Computed values

Calculations on one Ga atom on free-standing pristine monolayer 1H-WS2 with HSE06+rVV10 on r²SCAN+rVV10 geometries (remark: the same calculation in r2SCAN+rVV10 missed its lab check) yield a binding energy at the global-minimum site with respect to the free atom, positive if bound of 1.00 eV and a saddle-point energy for passing through, measured from the free-atom limit of 4.55 eV.
With PBEsol on rescaled r²SCAN geometries, we obtain for the Mo_Cu-B_i pair in copper in Fm3̄m (108-site supercell, 2.29 Å apart, sharing 3 host neighbours, B beside 6 Cu) (remark: not checked against measurements; the lone B has another site of nearly the same energy) an E_b (positive if bound) of 0.499 eV.
With HSE06+rVV10 on r²SCAN+rVV10 geometries, we obtain for Pd adatom on freestanding 1H-MoS₂ (monolayer, ε = 2% biaxial tension) with one S vacancy on each side, nearest to each other (remark: the same calculation in r2SCAN+rVV10 missed its lab check) a binding energy at the global-minimum site with respect to the free atom, positive if bound of 4.08 eV, a saddle-point energy for passing through, measured from the free-atom limit of -1.71 eV, an energy change from an adatom on the pristine sheet to the most stable site of -1.81 eV and an energy change from an adatom on the pristine sheet to the transition state for crossing the sheet of 0.56 eV.
Calculations on a single Zn atom on freestanding graphene with a double vacancy with rev-vdW-DF2 on r²SCAN+rVV10 geometries (remark: the same calculation in r2SCAN+rVV10 missed its lab check) yield a binding energy at the global-minimum site with respect to the free atom, positive if bound of 2.22 eV, a saddle-point energy for passing through, measured from the free-atom limit of 0.54 eV, an energy change from an adatom on the pristine sheet to the most stable site of -2.10 eV and an energy change from an adatom on the pristine sheet to the transition state for crossing the sheet of 0.67 eV.
With r²SCAN+rVV10, we obtain for single Cs atom on freestanding 1H-MoS₂ monolayer with two adjacent S column vacancies (four S atoms missing) (remark: this method missed its lab check) a binding energy at the global-minimum site with respect to the free atom, positive if bound of 3.56 eV, a saddle-point energy for passing through, measured from the free-atom limit of 2.21 eV, a most favorable site energy measured from bulk cesium of -2.79 eV, an energy of the penetration transition state referenced to bulk Cs of 2.99 eV, an energy change from an adatom on the pristine sheet to the most stable site of -1.39 eV and an energy change from an adatom on the pristine sheet to the transition state for crossing the sheet of 4.39 eV.
With RPBE on r²SCAN+rVV10 geometries, we obtain for a lone copper (Cu) atom on free-standing monolayer hexagonal BN with a single B vacancy whose 3 surrounding atoms are O-substituted (remark: the same calculation in r2SCAN+rVV10 missed its lab check) a binding energy at the global-minimum site with respect to the free atom, positive if bound of -0.28 eV, a saddle-point energy for passing through, measured from the free-atom limit of 2.79 eV, an energy change from an adatom on the pristine sheet to the most stable site of 0.17 eV and an energy change from an adatom on the pristine sheet to the transition state for crossing the sheet of 2.68 eV.
Calculations on single rhenium atom on free-standing graphene with a triple vacancy with rev-vdW-DF2 on r²SCAN+rVV10 geometries (remark: the same calculation in r2SCAN+rVV10 missed its lab check; a second code binds it more weakly) yield a binding energy at the global-minimum site with respect to the free atom, positive if bound of 9.29 eV and a saddle-point energy for passing through, measured from the free-atom limit of -8.93 eV.
Calculations on one gallium atom on an unsupported 1H-phase MoS₂ monolayer with one sulfur vacancy on the upper side with r²SCAN+rVV10 (remark: this method missed its lab check) yield a binding energy at the global-minimum site with respect to the free atom, positive if bound of 2.55 eV, a saddle-point energy for passing through, measured from the free-atom limit of 2.37 eV, a most favorable site energy measured from bulk gallium of 0.48 eV, an energy of the penetration transition state referenced to bulk Ga of 5.40 eV, an energy change from an adatom on the pristine sheet to the most stable site of -1.13 eV and an energy change from an adatom on the pristine sheet to the transition state for crossing the sheet of 3.79 eV.
With r2SCAN, we obtain for a pair of C atoms occupying interstitial sites in ruthenium metal in P6₃/mmc (96-site supercell, 2.75 Å apart, sharing 2 host neighbours, each C beside 6 Ru) (remark: not checked against measurements; may not be converged with the cell's size) an E_b (positive if bound) of -0.331 eV.
Calculations on one Mg atom on a free-standing 1H-TaS₂ sheet with an O impurity on one S site of the upper surface with RPBE on rev-vdW-DF2 geometries (remark: the same calculation in r2SCAN+rVV10 missed its lab check) yield a binding energy at the global-minimum site with respect to the free atom, positive if bound of 2.40 eV, a saddle-point energy for passing through, measured from the free-atom limit of 1.00 eV, an energy change from an adatom on the pristine sheet to the most stable site of -0.35 eV and an energy change from an adatom on the pristine sheet to the transition state for crossing the sheet of 3.05 eV.
With r²SCAN+rVV10 on rev-vdW-DF2 geometries, we obtain for Cr/1H-NbS₂ free-standing monolayer with one S2 double vacancy, both S atoms of a column removed (one Cr atom) (remark: this method missed its lab check; noisy, as this method makes the sheet falsely magnetic; a lower state that displaces an atom of the sheet isn't counted) a binding energy at the global-minimum site with respect to the free atom, positive if bound of 3.24 eV and an energy change from an adatom on the pristine sheet to the most stable site of 0.17 eV.
With HSE06+rVV10 on r²SCAN+rVV10 geometries, we obtain for one V atom on free-standing monolayer 1H-MoS2 with two neighbouring S vacancies in the upper face (remark: the same calculation in r2SCAN+rVV10 missed its lab check) a binding energy at the global-minimum site with respect to the free atom, positive if bound of 4.03 eV, a saddle-point energy for passing through, measured from the free-atom limit of -1.21 eV, an energy change from an adatom on the pristine sheet to the most stable site of -2.02 eV and an energy change from an adatom on the pristine sheet to the transition state for crossing the sheet of 0.79 eV.
Calculations on an isolated Co atom on suspended single-layer h-BN containing a V_B, strained 4% biaxially in tension with rev-vdW-DF2 on r²SCAN+rVV10 geometries (remark: the same calculation in r2SCAN+rVV10 missed its lab check) yield a binding energy at the global-minimum site with respect to the free atom, positive if bound of 8.65 eV and an energy change from an adatom on the pristine sheet to the most stable site of -7.94 eV.
With r²SCAN+rVV10, we obtain for one Pt atom adsorbed on free-standing monolayer h-BN perforated by a six-atom (one-ring) hole (remark: this method missed its lab check) a binding energy at the global-minimum site with respect to the free atom, positive if bound of 7.27 eV, a most favorable site energy measured from bulk platinum of -1.16 eV and an energy change from an adatom on the pristine sheet to the most stable site of -5.56 eV.
With rev-vdW-DF2, we obtain for one rhenium atom on free-standing monolayer 1H-TaS₂ with one tantalum vacancy (remark: the same calculation in r2SCAN+rVV10 missed its lab check; a second code binds it more weakly) a binding energy at the global-minimum site with respect to the free atom, positive if bound of 12.70 eV.
Calculations on pristine monolayer hexagonal BN (h-BN), free-standing, with a single gold atom on it with HSE06+rVV10 on r²SCAN+rVV10 geometries (remark: the same calculation in r2SCAN+rVV10 missed its lab check) yield a binding energy at the global-minimum site with respect to the free atom, positive if bound of 0.32 eV and a saddle-point energy for passing through, measured from the free-atom limit of 8.26 eV.
Calculations on the Cu-S pair (Cu on Al's site and S off-centre on a vacant Al site) in Al in Fm-3m (108-site supercell, 2.34 Å apart, on lattice sites 2.82 Å apart, sharing no host neighbours, S beside 4 Al) with PBEsol on rescaled r²SCAN geometries (remark: the same calculation in r2SCAN missed its lab check on indium's pairs in Cu and Ag; takes r2SCAN's k-mesh correction, which is too large for this functional; may include binding to the vacancy beside S; may not be converged with the k-mesh) yield an E_b (positive if bound) of 0.124 eV.
With RPBE on r²SCAN+rVV10 geometries, we obtain for one rhodium atom on an unsupported 1H-phase MoSe₂ monolayer with one selenium vacancy on the upper side (remark: the same calculation in r2SCAN+rVV10 missed its lab check) a binding energy at the global-minimum site with respect to the free atom, positive if bound of 3.97 eV, a saddle-point energy for passing through, measured from the free-atom limit of -0.76 eV, an energy change from an adatom on the pristine sheet to the most stable site of -1.86 eV and an energy change from an adatom on the pristine sheet to the transition state for crossing the sheet of 1.35 eV.
Calculations on a single Cu atom on freestanding graphene containing a 21.8° tilt grain boundary composed of 5-7 rings with rev-vdW-DF2 on r²SCAN+rVV10 geometries (remark: the same calculation in r2SCAN+rVV10 missed its lab check) yield a binding energy at the global-minimum site with respect to the free atom, positive if bound of 0.66 eV, a saddle-point energy for passing through, measured from the free-atom limit of 4.53 eV, an energy change from an adatom on the pristine sheet to the most stable site of -0.28 eV and an energy change from an adatom on the pristine sheet to the transition state for crossing the sheet of 4.91 eV.
With RPBE on r²SCAN+rVV10 geometries, we obtain for single Ti atom on suspended single-layer 1T-PtS₂ with one V_S in the top face (remark: the same calculation in r2SCAN+rVV10 missed its lab check; a lower state that displaces an atom of the sheet isn't counted) a binding energy at the global-minimum site with respect to the free atom, positive if bound of 5.20 eV.
Calculations on a single Al adatom on freestanding graphene with a six-atom vacancy where one complete ring is removed with r²SCAN+rVV10 (remark: this method missed its lab check) yield a binding energy at the global-minimum site with respect to the free atom, positive if bound of 6.48 eV, a most favorable site energy measured from bulk aluminum of -2.75 eV and an energy change from an adatom on the pristine sheet to the most stable site of -5.41 eV.
Calculations on Pd (single atom) / free-standing pristine 1L 1T-PtSe₂ with rev-vdW-DF2 on r²SCAN+rVV10 geometries (remark: the same calculation in r2SCAN+rVV10 missed its lab check) yield a binding energy at the global-minimum site with respect to the free atom, positive if bound of 2.43 eV.
Calculations on one Pd atom on free-standing pristine monolayer h-BN, at 4% biaxial tension with r²SCAN+rVV10 (remark: this method missed its lab check) yield a binding energy at the global-minimum site with respect to the free atom, positive if bound of 1.50 eV, a saddle-point energy for passing through, measured from the free-atom limit of 4.40 eV, a most favorable site energy measured from bulk palladium of 2.94 eV and an energy of the penetration transition state referenced to bulk Pd of 8.84 eV.
Calculations on Ni adatom on freestanding 1H-MoS₂ (monolayer, ε = 6% biaxial tension) with one S vacancy on each side, nearest to each other with rev-vdW-DF2 on r²SCAN+rVV10 geometries (remark: the same calculation in r2SCAN+rVV10 missed its lab check) yield a binding energy at the global-minimum site with respect to the free atom, positive if bound of 5.02 eV and an energy change from an adatom on the pristine sheet to the most stable site of -1.33 eV.